Q: What does PET-OMAD-S (machine-learned potential) give for ordered Sn$_3$CdTe$_{0.5}$Se$_{3.5}$ in I4/mmm?
A: The C$_{44}$ is 10.55 GPa, the VRH Poisson's ratio is 0.322, the polycrystalline longitudinal elastic wave velocity v$_l$ is 3.597 km/s, the v$_t$ (polycrystal) is 1.844 km/s and the Debye temperature from elastic constants is 208.0 K.

Task: estimate the GW (G₀W₀@PBEsol) result for BaMg$_2$La in Fm$\bar{3}$m.
Answer: DOS within ~0.2 eV of E$_F$ 0.949 states/eV per atom and mean Fermi velocity ⟨v$_F$⟩ 3.621 10⁵ m/s

Q: What does r2SCAN+rVV10 give for C22H24S2 in P-1 (at 3 GPa) (remark: doubtful)?
A: The orientationally averaged effective hole mass (harmonic average) is 1.688 mₑ.

Task: estimate the r2SCAN+D3(BJ) result for BiAsS3 in R3m.
Answer: m$_e$* 0.33 mₑ

Task: estimate the r²SCAN result for Ba3NiNb2O9 in P-3m1.
Answer: average volume per atom 14 Å^3/atom

Q: What does r²SCAN give for ordered Sc$_{0.2}$In$_{0.4}$Ga$_{0.4}$N in Immm (remark: doubtful)?
A: The m$_e$* is 0.28 mₑ.

Task: estimate the HSE06 result for NbVInC in P-3m1.
Answer: lowest Γ-point phonon frequency excluding acoustic modes (imaginary reported as negative) 69.26 cm⁻¹

Task: estimate the RPA@PBEsol result for WIrCoCu in F$\bar{4}$3m (remark: doubtful: it includes the strain energy of another functional's geometry).
Answer: formation energy 0.1 eV/atom

Q: What does LDA+U give for BaFeSeO₆ in C2, monoclinic (ferromagnetic alignment)?
A: The max. atomic spin moment m$_s$ is 3.281 Bohr magnetons.

Task: estimate the MS2 result for La$_2$YScO$_6$ in P$\bar{6}$m2.
Answer: m$_e$* 0.54 mₑ

Task: estimate the mTASK result for C$_3$H$_7$NO$_2$ in P$\bar{1}$ (at 2 GPa) (remark: doubtful).
Answer: orientationally averaged effective hole mass (harmonic average) 6.101 mₑ

Task: estimate the GGA-PBEsol result for CaCu$_3$SiGe$_3$O$_{12}$ in R$\bar{3}$.
Answer: formation energy -1.7 eV/atom